Relaxed structures from a DFT study of the reaction AsHC(CH3)3* → AsH* + H* + CH2C(CH3)2(g) (β-hydride elimination; the group's β H atom goes to a surface Sb atom that is three or more bonds from its site) at two bonded surface atoms (Ga-AsHC(CH3)3 and Sb-H) on otherwise clean GaSb(110)

They can include metastable forms and reference structures, such as a clean host or a free molecule. Learned potentials proposed many of the starting structures, and made any amorphous part.

A slab (AsC4Ga30H23Sb30), relaxed in r2SCAN+rVV10 with the first 24 atoms held:
88
Lattice="12.9505 0 0 0 12.2098 0 0 0 27.5" pbc="T T F"
H 2.158 3.586 6
H 6.475 3.586 6
H 10.792 3.586 6
H 2.158 9.691 6
H 6.475 9.691 6
H 10.792 9.691 6
H 0 0.906 6.122
H 4.317 0.906 6.122
H 8.634 0.906 6.122
H 0 7.011 6.122
H 4.317 7.011 6.122
H 8.634 7.011 6.122
Ga 0 0 7.404
Ga 4.317 0 7.404
Ga 8.634 0 7.404
Sb 2.158 4.579 7.404
Sb 6.475 4.579 7.404
Sb 10.792 4.579 7.404
Ga 0 6.105 7.404
Ga 4.317 6.105 7.404
Ga 8.634 6.105 7.404
Sb 2.158 10.684 7.404
Sb 6.475 10.684 7.404
Sb 10.792 10.684 7.404
Ga 2.159 2.962 9.498
Ga 6.472 2.974 9.517
Ga 10.791 2.97 9.521
Ga 2.166 9.079 9.52
Ga 6.472 9.076 9.517
Ga 10.787 9.076 9.515
Sb -0.001 1.439 9.579
Sb 4.318 1.439 9.579
Sb 8.63 1.448 9.573
Sb 4.317 7.547 9.588
Sb 0.002 7.56 9.57
Sb 8.631 7.553 9.575
Sb 2.166 4.494 11.657
Sb 6.47 4.49 11.694
Sb 10.787 4.496 11.701
Ga -0.001 6.016 11.695
Ga 4.325 6.031 11.742
Ga 8.625 6.024 11.714
Sb 2.163 10.562 11.726
Sb 6.483 10.567 11.713
Sb 10.777 10.58 11.702
Ga 4.324 12.095 11.702
Ga 8.627 12.123 11.705
Ga 12.948 12.093 11.701
Sb 4.351 1.451 13.838
Sb 8.618 1.496 13.833
Sb 12.927 1.461 13.831
Ga 2.167 2.92 13.782
Sb 12.946 7.594 13.833
Ga 10.785 3.02 13.915
Ga 6.466 3.06 13.931
Sb 4.329 7.487 13.939
Sb 8.617 7.551 13.882
Ga 6.439 9.086 13.939
Ga 10.767 9.108 13.926
Ga 2.213 9.082 13.959
Ga 12.797 5.635 15.537
Ga 4.315 11.667 15.53
Ga 8.642 11.704 15.499
Ga 12.945 11.673 15.505
Ga 8.607 5.546 15.577
Sb 2.236 4.571 15.851
Ga 4.533 6.051 16.183
Sb 6.472 4.23 16.3
Sb 10.762 4.235 16.317
Sb 2.143 10.402 16.287
Sb 6.499 10.409 16.267
Sb 10.784 10.397 16.269
H 1.996 3.475 17.139
H 4.628 8.589 17.709
As 3.818 7.367 18.124
H 6.831 6.391 18.358
H 6.766 8.05 18.963
H 5.053 4.69 19.117
C 6.551 7.01 19.214
C 5.091 6.816 19.598
C 4.801 5.36 19.942
H 7.197 6.722 20.054
H 3.749 5.21 20.197
H 4.917 8.77 20.547
H 5.4 5.056 20.808
C 4.745 7.718 20.782
H 3.703 7.602 21.086
H 5.378 7.459 21.638

A slab (AsGa30H15Sb30), relaxed in r2SCAN+rVV10 with the first 24 atoms held:
76
Lattice="12.9505 0 0 0 12.2098 0 0 0 27.5" pbc="T T F"
H 2.158 3.586 6
H 6.475 3.586 6
H 10.792 3.586 6
H 2.158 9.691 6
H 6.475 9.691 6
H 10.792 9.691 6
H 0 0.906 6.122
H 4.317 0.906 6.122
H 8.634 0.906 6.122
H 0 7.011 6.122
H 4.317 7.011 6.122
H 8.634 7.011 6.122
Ga 0 0 7.404
Ga 4.317 0 7.404
Ga 8.634 0 7.404
Sb 2.158 4.579 7.404
Sb 6.475 4.579 7.404
Sb 10.792 4.579 7.404
Ga 0 6.105 7.404
Ga 4.317 6.105 7.404
Ga 8.634 6.105 7.404
Sb 2.158 10.684 7.404
Sb 6.475 10.684 7.404
Sb 10.792 10.684 7.404
Ga 2.155 2.945 9.477
Ga 6.477 2.968 9.529
Ga 10.805 2.984 9.534
Sb 4.283 7.576 9.548
Ga 6.463 9.061 9.507
Ga 10.793 9.059 9.514
Sb 4.319 1.431 9.579
Sb 8.644 1.446 9.584
Sb 12.945 1.431 9.573
Sb 0.027 7.571 9.582
Sb 8.628 7.559 9.565
Ga 2.156 9.166 9.586
Sb 2.176 4.473 11.639
Ga 0.08 11.97 11.602
Ga 4.217 11.989 11.628
Sb 6.484 4.521 11.698
Sb 10.802 4.551 11.707
Ga 4.315 6.04 11.662
Ga 0.058 6.054 11.742
Ga 8.633 6.059 11.713
Sb 10.79 10.546 11.716
Sb 6.456 10.556 11.7
Ga 8.62 12.077 11.691
Sb 2.149 10.381 11.94
Sb 12.847 1.462 13.646
Sb 4.379 1.479 13.69
Ga 2.13 2.843 13.72
Sb 8.572 1.47 13.809
Ga 10.72 3.021 13.873
Sb 4.365 7.426 13.882
Sb 8.64 7.54 13.924
Ga 6.441 9.071 13.924
Ga 6.464 3.111 13.954
Sb 0.066 7.528 14.012
Ga 10.829 9.085 13.966
Ga 2.316 8.243 15.35
Ga 12.648 5.457 15.543
Ga 8.599 11.711 15.521
Ga 4.528 11.841 15.478
Ga 12.68 11.865 15.459
Ga 8.541 5.509 15.616
Sb 2.128 4.41 15.804
Sb 2.115 10.836 15.973
Ga 4.445 5.905 16.068
Sb 10.632 4.074 16.347
Sb 6.484 10.361 16.309
Sb 10.736 10.403 16.329
Sb 6.427 4.179 16.401
H 1.984 3.272 17.068
As 3.111 7.359 17.543
H 4.085 8.541 17.559
H 2.087 10.598 17.661
